Computed values

crystal, case, theory, remark, result
amorphous oxide of In and Ga in the atomic ratio 1:5, "Ga atom (bonded to 5 O; 3.86 Å from the defect) at an O vacancy holding two H (charge 0; as two H on metals; the missing O was bonded to 3 Ga; nearest metals Ga at 1.9 Å, Ga at 1.9 Å, Ga at 2.1 Å, Ga at 3.1 Å and Ga at 3.6 Å)", r2SCAN meta-GGA, such values missed their lab check; a learned potential made the glass, quadrupole coupling C_Q of ⁷¹Ga -16.5 MHz; field-gradient asymmetry η 0.39
amorphous oxide of In and Ga in the atomic ratio 1:2, "Ga atom (bonded to 4 O; 3.73 Å from the defect) at an O vacancy holding one H (charge +1; as H on metal; the missing O was bonded to 1 In and 2 Ga; nearest metals Ga at 1.8 Å, Ga at 1.9 Å, In at 2.1 Å, Ga at 3.0 Å and Ga at 3.3 Å)", r2SCAN meta-GGA, such values missed their lab check; a learned potential made the glass, quadrupole coupling C_Q of ⁷¹Ga 23.7 MHz; field-gradient asymmetry η 0.44
amorphous oxide of Ga and Zn in the atomic ratio 5:1, "Ga atom (bonded to 4 O; 3.95 Å from the defect) at interstitial H (charge -1; as a hydroxyl; nearest metals Ga at 2.3 Å, Ga at 2.4 Å, Ga at 2.6 Å, Ga at 2.7 Å and Zn at 3.1 Å)", LAK on r²SCAN geometries, such values missed their lab check; a learned potential made the glass; metals trap two of the electrons, quadrupole coupling C_Q of ⁷¹Ga 13.0 MHz
amorphous Ga2O3, "Ga atom (bonded to 5 O at 1.90 to 1.96 Å), defect-free, quenched sample 8", r2SCAN meta-GGA, such values missed their lab check; a learned potential made the glass, quadrupole coupling C_Q of ⁷¹Ga 27.9 MHz; field-gradient asymmetry η 0.06
amorphous Ga-Zn oxide (Ga:Zn = 2:1), "Ga atom (with a share of the trapped electrons; neighbours O at 1.84, 1.91 and 1.95 Å; nearest metal Ga at 2.52 Å; 1.59 Å from the defect) at an O vacancy (charge 0; the missing O was bonded to 2 Ga and 1 Zn; nearest metals Ga at 1.5 Å, Ga at 1.6 Å, Zn at 2.4 Å, Zn at 3.1 Å and Ga at 3.2 Å)", HSE06 on r²SCAN geometries, such values missed their lab check; a learned potential made the glass, quadrupole coupling C_Q of ⁷¹Ga 16.4 MHz; field-gradient asymmetry η 0.76
non-crystalline In–Ga–Zn oxide with [In]:[Ga]:[Zn] = 1:4:1, "Ga atom (bonded to 5 O; 3.25 Å from the defect) at interstitial H (charge -1; as H on metal; nearest metals Ga at 1.6 Å, Ga at 1.8 Å, Zn at 2.8 Å, Ga at 3.1 Å and In at 3.2 Å)", r2SCAN meta-GGA, such values missed their lab check; a learned potential made the glass; usually not the lowest form at this charge, quadrupole coupling C_Q of ⁷¹Ga 17.5 MHz; field-gradient asymmetry η 0.69
amorphous In-Ga-Zn oxide (In:Ga:Zn = 2:3:1), "Ga atom (with a share of the trapped electrons; neighbours O at 1.91, 1.92 and 2.09 Å; nearest metal In at 2.82 Å; 2.26 Å from the defect) at an O vacancy holding one H (charge -1; as H on metal; the missing O was bonded to 1 In, 1 Ga and 1 Zn; nearest metals In at 1.8 Å, Zn at 2.1 Å, Ga at 2.3 Å, In at 3.2 Å and In at 3.3 Å)", HSE06 on r²SCAN geometries, "such values missed their lab check; a learned potential made the glass; it may ionize in a larger cell; metals trap two of the electrons, and in HSE06 such forms are almost never as stable as charge +1; includes a lasting rearrangement of the glass", quadrupole coupling C_Q of ⁷¹Ga -29.4 MHz; field-gradient asymmetry η 0.78
amorphous oxide of In and Ga in the atomic ratio 1:1, "Ga atom (with a share of the trapped electrons; neighbours O at 1.87, 1.89 and 1.89 Å; nearest metal Ga at 2.40 Å; 3.89 Å from the defect) at interstitial H (charge -1; as a hydroxyl; nearest metals Ga at 2.6 Å, In at 2.6 Å, In at 2.6 Å, Ga at 3.1 Å and In at 3.2 Å)", LAK on r²SCAN geometries, "such values missed their lab check; a learned potential made the glass; it may ionize in a larger cell; metals trap two of the electrons, and in HSE06 such forms are almost never as stable as charge +1; includes a lasting rearrangement of the glass", quadrupole coupling C_Q of ⁷¹Ga -21.1 MHz; field-gradient asymmetry η 0.82